At the r2SCAN level, CFe2SiTh (space group No. 63) shows a net magnetic moment of 0.00 μB per atom. At the r2SCAN level, IrRuSn6 (space group No. 98) shows a net magnetic moment of 0.00 μB per atom. According to r2SCAN, N5NbSrZr2 (space group No. 14) has a net magnetic moment of 0.00 μB per atom. According to r2SCAN+rVV10, Se3Si2 (space group No. 63) has a net magnetic moment of 0.00 μB per atom. According to r2SCAN, BeCo2 (space group No. 139) has a net magnetic moment of 0.92 μB per atom. According to HSE06, LiSn2N3 (space group Cmc21) has a net magnetic moment of 0.00 μB per atom. According to r2SCAN+rVV10, CrP4 (space group No. 14) has a net magnetic moment of 0.47 μB per atom. At the HSEsol level, Th3Ni3Bi4 (space group I-43d) shows a net magnetic moment of 0.00 μB per atom. At the PBEsol level, Co2Rh (space group No. 62) shows a net magnetic moment of 1.35 μB per atom. At the r2SCAN+rVV10 level, NdSb3TeTh2 (space group No. 9) (remark: 4f moments left out) shows a net magnetic moment of 0.00 μB per atom. At the r2SCAN level, InPt4Y (space group No. 36) shows a net magnetic moment of 0.00 μB per atom. At the r2SCAN+rVV10 level, Be4HgSe5 (space group No. 4) shows a net magnetic moment of 0.00 μB per atom.